the reaction Ru(dmbd)(CO)3* → Ru(dmbd)(CO)2* + CO* on Ru(0001) precovered with 7.5 CO per nm² (1.59 nm² cell, dmbd: 2,3-dimethylbutadiene) was studied in harmonic transition-state theory on rev-vdW-DF2 (remark: this method missed its lab check on clean surfaces' barriers; may be too fast, as any rise to the separated fragments isn't counted), where its log10 of the forward rate constant in s⁻¹ (200 °C) equals 11.0, its log10 of the forward rate constant in s⁻¹ (300 °C) equals 11.4, its log10 of the forward rate constant in s⁻¹ (400 °C) equals 11.6 and its log10 of the reaction probability per collision from the gas (300 °C, if the layer doesn't block it) equals 0.0. Within harmonic transition-state theory on rev-vdW-DF2, the reaction N2H4* → NH2NH* + H* on Rh(111) precovered with 2.5 Me-amd per nm² (1.57 nm² cell, Me-amd: N,N'-dimethylacetamidinate) (remark: this method missed its lab check on clean surfaces' barriers) is found to have a log10 of the forward rate constant in s⁻¹ (200 °C) of 6.4, a log10 of the forward rate constant in s⁻¹ (300 °C) of 7.5, a log10 of the forward rate constant in s⁻¹ (400 °C) of 8.3 and a log10 of the backward rate constant in s⁻¹ (300 °C, per site at unit coverages) of 3.6. the reaction MoH2Cp2* → MoH2(cyclo[CCHCHCHCH])(Cp)* + H* on Mo(321) was studied in harmonic transition-state theory on RPBE//rev-vdW-DF2 (remark: an adsorbate's ring lies on the surface, and has nearly left its metal; it probably has a faster way to split), where its log10 of the forward rate constant in s⁻¹ (200 °C) equals 5.0, its log10 of the forward rate constant in s⁻¹ (300 °C) equals 6.2, its log10 of the forward rate constant in s⁻¹ (400 °C) equals 7.0 and its log10 of the backward rate constant in s⁻¹ (300 °C, per site at unit coverages) equals -2.3. Within harmonic transition-state theory on optB88-vdW//rev-vdW-DF2, the reaction SiH3CH3* → SiH2CH3* + H* on Si-terminated tetragonal MoSi2(112) precovered with 8.1 Cl per nm² (1.24 nm² cell) (remark: the same calculation in rev-vdW-DF2 missed its lab check on clean surfaces' barriers; the surface itself rearranges; the layer has a lower arrangement that the search missed; the layer rearranges into a higher form than its reference, and a lower one may exist; may include a further rebuilding of the surface) is found to have a log10 of the forward rate constant in s⁻¹ (200 °C) of -7.0, a log10 of the forward rate constant in s⁻¹ (300 °C) of -3.7 and a log10 of the forward rate constant in s⁻¹ (400 °C) of -1.3. the surface reaction Ni(CH3N(CH3)CH2CHN(CH3)CH3)(ads) → Ni(ads) + CH3N(CH3)CH2CHN(CH3)CH3(ads) on NiAl(100) (Al termination) was studied in harmonic transition-state theory on RPBE//rev-vdW-DF2, where its log10 of the forward rate constant in s⁻¹ (200 °C) equals 0.6, its log10 of the forward rate constant in s⁻¹ (300 °C) equals 2.7, its log10 of the forward rate constant in s⁻¹ (400 °C) equals 4.2 and its log10 of the backward rate constant in s⁻¹ (300 °C, per site at unit coverages) equals 3.6. Within harmonic transition-state theory on RPBE//rev-vdW-DF2, AlI3(ads) → AlI2(ads) + I(ads) on Al-terminated Al3Ti(110), CH3-precovered at 8.6 nm⁻² (periodic surface cell of 1.4 square nanometres) (remark: the layer has a lower arrangement that the search missed; the layer is metastable; only an estimate, as no saddle converged; may be too fast, as any rise to the separated fragments isn't counted; the reactant is unbound in this method, so this means little) is found to have a log10 of the forward rate constant in s⁻¹ (200 °C) of -32.0, a log10 of the forward rate constant in s⁻¹ (300 °C) of -24.2 and a log10 of the forward rate constant in s⁻¹ (400 °C) of -18.7. the reaction Ir(CH2CHCHCH2)(Cp)* → Ir(CH2CHCCH2)(Cp)* + H* on Ir(211) was studied in harmonic transition-state theory on rev-vdW-DF2 (remark: this method missed its lab check on barriers; the barrier may be too low, as DFT didn't follow the whole path; DFT didn't follow the whole path), where its log10 of the forward rate constant in s⁻¹ (200 °C) equals 11.7, its log10 of the forward rate constant in s⁻¹ (300 °C) equals 12.0, its log10 of the forward rate constant in s⁻¹ (400 °C) equals 12.3 and its log10 of the backward rate constant in s⁻¹ (300 °C, per site at unit coverages) equals 0.2. Within harmonic transition-state theory on optB88-vdW//rev-vdW-DF2, the elementary step Hf(HI)NI* → HfNI* + HI* on HfN(100) with mixed Hf/N termination (remark: the same calculation in rev-vdW-DF2 missed its lab check on barriers; a lower path, on which other bonds change too, may exist; freeing the products takes more than this barrier; the saddle is mainly another motion than the bond's breaking; a reactant or product has no intact minimum) is found to have a log10 of the forward rate constant in s⁻¹ (200 °C) of 8.9, a log10 of the forward rate constant in s⁻¹ (300 °C) of 9.6 and a log10 of the forward rate constant in s⁻¹ (400 °C) of 10.0. Within harmonic transition-state theory on optB88-vdW//rev-vdW-DF2, Si2Cl6(ads) → SiCl2SiCl3(ads) + Cl(ads) on Si-terminated PtSi(011), axes b < a < c, at an Si precoverage of 15.8 nm⁻² (periodic surface cell of 1.58 square nanometres) (remark: the same calculation in rev-vdW-DF2 missed its lab check on clean surfaces' barriers; the search may have missed a lower arrangement of the layer; DFT didn't follow the whole path; may be too fast, as any rise to the separated fragments isn't counted) is found to have a log10 of the forward rate constant in s⁻¹ (200 °C) of 6.9, a log10 of the forward rate constant in s⁻¹ (300 °C) of 7.8, a log10 of the forward rate constant in s⁻¹ (400 °C) of 8.5 and a log10 of the reaction probability per collision from the gas (300 °C) of -3.0. Within harmonic transition-state theory on r2SCAN+rVV10//rev-vdW-DF2, the reaction Al(CH3)(Cp)* → Al(CH3)* + (Cp)* on Al/Ru-terminated RuAl(110) (remark: the same calculation in rev-vdW-DF2 missed its lab check on barriers; an adsorbate's ring lies on the surface, and has nearly left its metal; the slab's lower magnetic state isn't used) is found to have a log10 of the forward rate constant in s⁻¹ (200 °C) of 11.8, a log10 of the forward rate constant in s⁻¹ (300 °C) of 12.0 and a log10 of the forward rate constant in s⁻¹ (400 °C) of 12.2. the decomposition of WO2Cl2* to WO2Cl* + Cl* over silicon-terminated tetragonal WSi2(112) with preadsorbed oxygen (12.9 atoms/nm²) (periodic surface cell of 1.24 square nanometres) was studied in harmonic transition-state theory on RPBE//rev-vdW-DF2 (remark: the surface itself rearranges; an adsorbed state may be short-lived; it may split as it lands; may include a further rebuilding of the surface), where its log10 of the forward rate constant in s⁻¹ (200 °C) equals -4.5, its log10 of the forward rate constant in s⁻¹ (300 °C) equals -1.6 and its log10 of the forward rate constant in s⁻¹ (400 °C) equals 0.4. Within harmonic transition-state theory on optB88-vdW//rev-vdW-DF2, the reaction Cu(hfac)(cod)* → Cu(CF3C(O)CC(CF3)O)(cod)* + H* on Al-terminated θ-CuAl2(001) precovered with 3.8 CH3 per nm² (1.83 nm² cell, cod: 1,5-cyclooctadiene, hfac: hexafluoroacetylacetonate) (remark: the same calculation in rev-vdW-DF2 missed its lab check on clean surfaces' barriers; the surface itself rearranges; a bond is so stretched that an adsorbate may be little more than its pieces; an adsorbed state may be short-lived; it may split as it lands; the search may have missed a lower arrangement of the layer; may be too fast, as any rise to the separated fragments isn't counted) is found to have a log10 of the forward rate constant in s⁻¹ (200 °C) of -12.3, a log10 of the forward rate constant in s⁻¹ (300 °C) of -7.7 and a log10 of the forward rate constant in s⁻¹ (400 °C) of -4.5. Within harmonic transition-state theory on r2SCAN+rVV10//rev-vdW-DF2, AlH3Cl* → AlH2Cl* + H* on the Al-terminated Ni2Al3(10-11) surface (remark: the same calculation in rev-vdW-DF2 missed its lab check on barriers) is found to have a log10 of the forward rate constant in s⁻¹ (200 °C) of 8.3, a log10 of the forward rate constant in s⁻¹ (300 °C) of 9.3, a log10 of the forward rate constant in s⁻¹ (400 °C) of 10.0 and a log10 of the backward rate constant in s⁻¹ (300 °C, per site at unit coverages) of 9.4. the elementary step SiBr2Cl2* → SiBr2Cl* + Cl* on the Si-terminated (210) surface of HfSi (cell with b < c < a) was studied in harmonic transition-state theory on RPBE//rev-vdW-DF2 (remark: the saddle is mainly another motion than the bond's breaking; the reactant is unbound in this method, so this means little), where its log10 of the forward rate constant in s⁻¹ (200 °C) equals 8.5, its log10 of the forward rate constant in s⁻¹ (300 °C) equals 9.2 and its log10 of the forward rate constant in s⁻¹ (400 °C) equals 9.7. Within harmonic transition-state theory on r2SCAN+rVV10//rev-vdW-DF2, the reaction SiH3CH3* → SiH2CH3* + H* on Si-terminated CoSi2(111) precovered with 9.9 Cl per nm² (1.12 nm² cell) (remark: the same calculation in rev-vdW-DF2 missed its lab check on clean surfaces' barriers; the surface itself rearranges; the layer has a lower arrangement that the search missed; the layer rearranges into a higher form than its reference, and a lower one may exist; may include a further rebuilding of the surface) is found to have a log10 of the forward rate constant in s⁻¹ (200 °C) of -13.3, a log10 of the forward rate constant in s⁻¹ (300 °C) of -9.1 and a log10 of the forward rate constant in s⁻¹ (400 °C) of -6.2. Within harmonic transition-state theory on rev-vdW-DF2, SiH4* → SiH3* + H* on Co/Si-terminated CoSi(100) with 0.6 iPr-dad per nm² (1.56 nm² cell, iPr-dad: 1,4-diisopropyl-1,4-diazabutadiene) (remark: this method missed its lab check on clean surfaces' barriers; an adsorbed state may be short-lived; the saddle has no imaginary mode on a rigid slab; the saddle is mainly another motion than the bond's breaking) is found to have a log10 of the forward rate constant in s⁻¹ (200 °C) of 11.3, a log10 of the forward rate constant in s⁻¹ (300 °C) of 11.4 and a log10 of the forward rate constant in s⁻¹ (400 °C) of 11.5.